DFT results

## F-43m CdTe(111)B on P-421m BaTe3(101), fit 3
r2SCAN+rVV10 with HSE06 band edges results
valence offset (film less substrate): 0.443 eV
conduction offset (film less substrate): 0.352 eV

## I41/a HfGeO4(112)/I41/amd HfSiO4(100) heterostructure
r2SCAN+rVV10 with HSE06 band edges results
valence offset (film less substrate): 0.455 eV
conduction offset (film less substrate): -0.592 eV

## Fm-3m SrSe(100)/Cmce Ba2PdF6(100) heterostructure
r2SCAN+rVV10 with HSE06 band edges results
valence offset (film less substrate): 2.46 eV
conduction offset (film less substrate): 1.38 eV

## Fm-3m TiN(100)/P-4m2 AlInP2(100) [zincblende (110)] interface
r2SCAN+rVV10 with HSE06 band edges results
remark: this method failed a lab check: a barrier's change between two metals on one substrate
electron barrier: 0.827 eV
hole barrier: 1.36 eV

## R-3m Ba3Nb2O8(01-12)/P4/nmm ThOS(001) heterostructure
r2SCAN+rVV10 with HSE06 band edges results
valence offset (film less substrate): -2.16 eV
conduction offset (film less substrate): 2.18 eV

## Immm Ti3B4(001) on R-3m YOF(0001)
r2SCAN+rVV10 with HSE06 band edges results
remark: this method failed a lab check: a barrier's change between two metals on one substrate
electron barrier: 1.11 eV
hole barrier: 5.55 eV

## PdIn/AlSb(001) interface
r2SCAN with HSE06 band edges results
remark: this method failed a lab check: a barrier's change between two contacts on one III–V crystal; this method failed a lab check: a barrier's change between two nitrides or other such compounds on Si or Ge
electron barrier: 0.989 eV
hole barrier: 0.582 eV

## Fm-3m Ag(100)/P4/nmm BaHBr(001) interface
r2SCAN+rVV10 with HSE06 band edges results
remark: this method failed a lab check: a barrier's change between two metals on one substrate
electron barrier: 1.68 eV
hole barrier: 2.40 eV

## Pm-3m AuZn(100) on a F-43m CdS(110) substrate
r2SCAN+rVV10 results
remark: this method failed a lab check: work of separation
work of separation: 1.02 J/m²

## Pm-3m TmIn3(110) on an I4/m Hf5Te4(100) substrate
r2SCAN+rVV10 results
work of separation: 1.15 J/m²
shortest distance across: 2.80 Å
contact potential: 0.248 eV

## P2/c ZnWO4(010) on a F-43m GaN(110) substrate
r2SCAN+rVV10 results
work of separation: 0.820 J/m²
shortest distance across: 2.07 Å
interface dipole: -0.335 eV

## P-3m1 PtTe2(0001) on Fm-3m Cu(110)
r2SCAN+rVV10 results
work of separation: 1.54 J/m²
shortest distance across: 2.58 Å
contact potential: -0.0414 eV